1. O5 Si1 Zn3 in C2: r2SCAN average volume per atom 13.2 Å³ per atom